Simulation summary

4H-SiC (P63mc), Mg on Si's site next to interstitial F, on the quasi-cubic site of Si, net spin 1 μB at charge 0 and 0 μB at charge -1; r2SCAN (remark: one vibration describes it poorly; such values missed their lab check); HR factor, q = 0, starting at the q = -1 geometry 9.0; effective mode energy in charge state 0, one-dimensional 0/-1 configuration coordinate 28 meV; HR factor, q = -1, starting at the q = 0 geometry 14; effective mode energy in charge state -1, one-dimensional 0/-1 configuration coordinate 25 meV; photoluminescence linewidth at 0 K for recombination of a conduction-band electron with the defect in charge state 0 0.29 eV; PL FWHM (0 K, hole capture, initial charge -1) 0.25 eV
alpha-aluminum oxide (R-3c, #167), Si dopant on an Al site adjacent to a Zn dopant on an Al site (Si_{Al}–Zn_{Al}), minimum-energy configuration at every charge state; r2SCAN (remark: the pair may not be bound; not checked against measurements); lowest principal value of the elastic dipole tensor for q = -2, EF = E_VBM (positive = expansive) 8.2 eV; elastic dipole tensor, middle principal component, q = -2, EF at VBM, positive if the defect expands the lattice 30.4 eV; largest eigenvalue of the defect force-dipole tensor at charge -2, with the Fermi level at the valence band edge (positive when the defect expands the lattice) 34.0 eV
zirconium trialuminide (I4/mmm, #139), cleavage along the (101) plane, D0₂₃ type, interlayer spacing at the cut 0.49 Å, both fracture surfaces ending in Al; RPBE on rescaled r2SCAN geometries (remark: not checked against measurements); relaxed cleavage energy (sum over both faces, 1×1 cell) 3.18 J m⁻²; rigid W_sep (both faces together, unrelaxed) 3.38 J m⁻²; critical stress σc for rigid cleavage, estimated at the r²SCAN peak-stress opening 21.7 GPa
dissociation of adsorbed H₂O₂ into adsorbed OOH and H on PF₃-precovered Rh(111) (3.0 PF₃ per nm²), supercell area of 1.01 nm²; r2SCAN+rVV10//rev-vdW-DF2 (remark: not checked against measurements; an adsorbed state may be short-lived; the slab's lower magnetic state isn't used); ΔE_rxn (species adsorbed separately) -0.27 eV
SiClF₃* ⟶ SiClF₂* + F* on the Si-terminated ZrSi₂(021) surface (c < a < b); harmonic transition-state theory on rev-vdW-DF2 (remark: this method missed its lab check on barriers; the saddle is mainly another motion than the bond's breaking); log₁₀ of the forward rate constant kf (s⁻¹) at 200 °C 8.4; log₁₀ of the forward rate constant kf (s⁻¹) at 300 °C 9.0; log₁₀ of the forward rate constant kf (s⁻¹) at 400 °C 9.4; log10(k_rev/s⁻¹) at 300 °C, per site at unit coverages 1.6; log10 of the reactive sticking coefficient at 300 °C -4.9
tantalum carbide (Fm-3m, #225), free-standing wire, 1.04 nm across and running along [110],, 24 atoms per unit cell, composition Ta₁₂C₁₂; r2SCAN (remark: another spin state competes); Fermi-level DOS per atom 0.320 states/(eV atom)
hydroxylated hexagonal La2O3(0001), with 10.0 OH per nm², surface O atom (bonded to H and 2 La, and to Zr of the adsorbate; level with the adsorbate-free surface's top heavy atom) beside the adsorbed product of the step O-H* + O-Zr(NMe2)3* → (O)2Zr(NMe2)2* + HNMe2 (earlier: Zr(NMe2)4 binds at O-H and loses NMe2 as HNMe2), coverage 0.83 per nm²; r2SCAN ΔSCF on r2SCAN+rVV10 geometries (remark: its lab check passed, but had no case like this; one of several forms of this termination; the surface is metastable, as it has a lower form; the substrate's O line converged slowly; the product may have lower forms); ΔBE_initial(O 1s) vs. substrate peak 1.39 eV
aluminum nitride, S dopant on a N site adjacent to an Al vacancy (S_{N}–V_{Al}), charge -1, spin 1/2, about C1 symmetry, nucleus: Al with 4 N at 1.87 to 1.90 Å, 1.87 Å from the atom with the most spin; HSE06 (remark: the isotropic part lacks core polarization); aluminum-27 A-tensor principal value closest to zero -26.7 MHz; intermediate-magnitude principal value of the ²⁷Al hyperfine tensor -30.3 MHz; largest-magnitude principal value of the ²⁷Al hyperfine tensor -31.0 MHz
aqueous [NiCl₄(H₂O)₂]⁻ + e⁻ = [NiCl₄(H₂O)₂]²⁻; ωB97M-V/SMD//B3LYP-D4 with no outer waters and a literature proton hydration energy (remark: this method missed its lab check; the method's mean absolute error on like measurements is 0.49 V; a species may have a lower form); E⁰ vs. standard hydrogen electrode 1.97 V
clean adatom/rest-atom reconstructed Si(111)-(2×2) after uptake of 5.9 HF/nm², removal of one surface atom as SiF4(g), 1.53 nm² supercell; HSE06//r2SCAN+rVV10 (remark: not checked against measurements; a rebuilt layer, which a real surface needn't reach; an upper bound); lowest-energy removal cost among the sites examined, any ligands taken off the surface 6.80 eV
short-circuited Mo(110)/Hf₀.₅Zr₀.₅O₂(001)/Mo(110) capacitor with a polar Pca2_1 film, 8 cation planes thick, ordered alloy, bcc Mo strained to fit the film, abrupt single-domain model, polarization counted from cubic fluorite, with Sc in place of all the outermost cations and 1/2 O removed for each outermost cation at its top interface, polarized away from the top interface, at the interface that the polarization points toward; r2SCAN+rVV10 (remark: not checked against measurements; the film reconstructed here); d(outermost film cations–first electrode plane) 2.60 angstrom; Δz_buckling (first electrode layer) 0.31 angstrom; Bader charge summed over the near half of the electrode, per interface area 0.61 e/nm²; average Bader charge of the film's outermost O atoms -1.26 e; z(outermost O) − z(outermost cations) in the film (z pointing outward) 1.15 angstrom
CHCHCCH(ads) → CHCCHC(ads) + H(ads) on the Ir(100) surface; harmonic transition-state theory on RPBE//rev-vdW-DF2; log₁₀ of the forward rate constant kf (s⁻¹) at 200 °C 5.0; log₁₀ of the forward rate constant kf (s⁻¹) at 300 °C 6.5; log₁₀ of the forward rate constant kf (s⁻¹) at 400 °C 7.5; log10(k_rev/s⁻¹) at 300 °C, per site at unit coverages 7.1
beta-Si₃N₄ (0001) surface, 6.0 NH₂/nm² + 6.0 NH/nm², reaction N-H* + VO(OiPr)3 → N-VO(OiPr)2* + iPrOH (first ligand exchange), 1.50 nm² supercell; ωB97M-V//r2SCAN+rVV10 (remark: not checked against measurements); E_ads of the unreacted molecule (negative = bound) -0.96 eV; energy of the separated products relative to the separated reactants -0.21 eV; reaction energy from separated reactants to adsorbed products, before desorption -0.67 eV; desorption energy of the gas-phase product 0.46 eV
bixbyite scandia, Ar interstitial defect (Arᵢ); r2SCAN with HSE06 band edges (remark: the carriers may be the host's own; a lower state may be missing; the host's gap may be too narrow; the carriers probably lie mostly on the host's atoms); transition level ε(0/-) measured from the VBM 5.03 eV; transition level ε(0/-) measured down from the CBM 0.67 eV
the gas-phase oxidative addition Rh(hfac)(CO) + HCl → RhH(hfac)Cl(CO), hfac: hexafluoroacetylacetonate; PBE0-D3(BJ)//ωB97X-D3(BJ) (remark: the same calculation in ωB97M-V missed its lab check on transition metals' reaction enthalpies); ΔrH(298 K) -112.2 kJ mol⁻¹
the reaction MoO2Br2* → MoO2Br* + Br* on Si-terminated Mo3Si(110) precovered with 5.9 I per nm², 1.35 nm² cell; harmonic transition-state theory on rev-vdW-DF2 (remark: this method missed its lab check on clean surfaces' barriers; the layer rearranges into a higher form than its reference, and a lower one may exist; the barrier may be far too high, as the path may not begin at the reactant's lowest pose; only an estimate, as no saddle converged; may be too fast, as any rise to the separated fragments isn't counted); log₁₀ of the forward rate constant kf (s⁻¹) at 200 °C 8.5; log₁₀ of the forward rate constant kf (s⁻¹) at 300 °C 9.2; log₁₀ of the forward rate constant kf (s⁻¹) at 400 °C 9.7
AlH3(N(CH3)3) adsorbed on Al/Rh-terminated RhAl(110) precovered with 11.9 F per nm², supercell area of 1.01 nm²; rev-vdW-DF2 (remark: this method missed its lab check on clean surfaces; the surface itself rearranges; the layer rearranges into a lower form than its reference; an adsorbed state may be short-lived; it may split as it lands; the layer has a lower arrangement that the search missed; may include a further rebuilding of the surface); adsorption energy (negative values indicate binding) -4.22 eV
Nb diffusion along the Σ7 (321)[-111] symmetric tilt grain boundary in bcc Mo; r2SCAN (remark: this method missed its lab check); solute segregation energy from the preferred site in bulk molybdenum (negative for binding) -0.27 eV
α-cristobalite SiO2(101) with 4.9 single silanols per nm², band of the Hf-O stretch of OH bonded to Hf (mixed with the bend of OH bonded to Hf and Si; the 2nd highest in wavenumber of 3 such; one mode per cell) at the reacting site after the step O-Hf(C5H5)(OH)2* + H2O → O-Hf(OH)3* + CpH (earlier: HfCp(NMe2)3 binds at O-H and loses NMe2 as HNMe2, then H2O replaces the grafted group's NMe2 with OH, releasing HNMe2 (twice)), 1.6 nm² cell; PBEsol (remark: not checked against measurements; the product may have lower forms; less sure, as it couples to atoms that were held; rough, from few k-points); integrated IR absorption intensity per cell, summed over both in-plane polarisations 57 km/mol
an O vacancy with added NH near the interface of HfO2 on Si(001), 0.3 Å into the amorphous HfO2 from interface 1, the upper (001) face of Si against HfO2; HSE06 (remark: one site in one model; a lower structure may be missing; the passivant doesn't stay bonded at the defect; includes a wider rearrangement of the stack; its depth differs with its charge; not checked against measurements); binding energy of NH at the defect relative to a free NH radical (positive if bound), same charge +2 before and after 8.09 eV
In-Ga-Zn oxide (amorphous, 1:1:2 metal atomic ratio), O atom (neighbours Ga at 1.96 Å (which has 5 O), Zn at 2.08 Å (5 O), In at 2.15 Å (6 O), In at 2.18 Å (5 O)), sample 7, generated by quenching, no defect introduced; r2SCAN (remark: not checked against measurements; a learned potential made the glass); O 1s BE shift (initial state only) vs. mean O BE of the defect-free film -0.25 eV
LaF₃(0001) facet, ligand transfer F* + SiFCl3 → Cl* + SiF2Cl2, which hands Cl to a top La atom (originally bonded to 9 F), 1.33 nm² supercell; r2SCAN+rVV10 (remark: this method missed its lab check on barriers; a lower path may exist; other bonds change too); Ea from the adsorbed state 0.44 eV; transition-state energy relative to the separated reactants -0.34 eV; barrier for the reverse step, starting from the adsorbed products 0.84 eV
aqueous [RuI(H2O)5]⁺, octahedral, singlet; ωB97M-V/SMD//B3LYP-D4 with no outer waters; partial charge on Ru from IAO population analysis 0.81 e; net charge on the I ligand from IAO population analysis -0.63 e; ⟨q_IAO⟩ of the H₂O ligands 0.17 e; max q_IAO(H) 0.435 e
gaseous CFBr2I, name: dibromofluoroiodomethane; binary-encounter-Bethe (BEB) theory on G0W0 levels//ωB97X-D3(BJ) (remark: not checked against measurements); total electron-impact ionization cross section Q_ion(100 eV) 15.2 Å²; total electron-impact ionization cross section Q_ion(200 eV) 11.7 Å²; total electron-impact ionization cross section Q_ion(500 eV) 6.72 Å²; total electron-impact ionization cross section Q_ion(1000 eV) 4.04 Å²